First-principles data

Crystal, Symmetry, Case, Functional, Remark, Result
CdTe, F-43m, "in uniaxial strain normal to (100), lateral lattice held", r2SCAN, not checked against measurements; in r2SCAN an instability sets in before the peak, ideal strength in uniaxial strain (first peak of the true stress) 11.8 GPa; engineering tensile strain at the peak stress 48 %; ratio of the ideal strength to the longitudinal modulus 0.228
hexagonal ZnO, "P6_3mc, #186", "wurtzite structure, in uniaxial strain normal to (11-20), lateral lattice held", HSE06 on r²SCAN geometries, not checked against measurements; in r2SCAN an instability sets in before the peak, ideal strength in uniaxial strain (estimated at r2SCAN's peak strain) 26.6 GPa